1. ordered MgS0.2Te0.8 (I-4m2, No. 119): MACE-MPA-0 (machine-learned potential) G_VRH 13.97 GPa, Hill-averaged Young's modulus 37.61 GPa, elastic constant C11 64.99 GPa, elastic constant C12 23.28 GPa, elastic constant C13 33.94 GPa, elastic constant C33 55.04 GPa
2. SnZnAg2Se3S (Cm, No. 8): evGW0@r²SCAN calculated direct gap E_g,dir 0.727 eV
3. Pb3NbTi2Mg6 (C2/m, No. 12): HSE06 average volume per atom 20.3 Å³/atom
4. Mg3ZnO4 (P-6m2): HSE06 E_f -2.47 eV atom⁻¹
5. SnAgY2 (Amm2, No. 38): r²SCAN average volume per atom 26.6 Å³/atom
6. ordered HfZn0.5Cd0.5 (P4/mmm, No. 123), using the Hf2ZnIn cell parameters: MGGAC density of states N(E) averaged over approximately E_F ± 0.2 eV 0.892 states/eV per atom, avg. Fermi velocity v_F 3.756 10⁵ m/s
7. Mo2W2S7Se (P3m1, No. 156), under biaxial strain of +0.75% in the (0001) plane: HSE06+D3(BJ) calculated direct gap E_g,dir 1.729 eV, E_strained − E_unstrained 1.930 meV per atom, mean in-plane stress (negative in compression) 2.404 GPa
8. AgScBa2O4 (P4/mmm, No. 123): PBEsol lowest zone-center optical phonon frequency (negative if imaginary) 76.48 cm^-1, average electronic part of the relative permittivity 4.915, static refractive index n(0) averaged over directions 2.217, n_e − n_o 0.091
9. ordered Ba2.5Ca1.5Cd (P1, No. 1): PBEsol E_f -0.11 eV atom⁻¹
10. Ni3Rh (I4/mmm, No. 139): PBEsol E_f 0.03 eV atom⁻¹
11. ZnAg2Ca2Sr (C2/m, No. 12): PBEsol average volume per atom 25.4 Å³/atom
12. Zn2Hg2CdTe5 (R3m, No. 160): r²SCAN+D3(BJ) average volume per atom 32.0 Å³/atom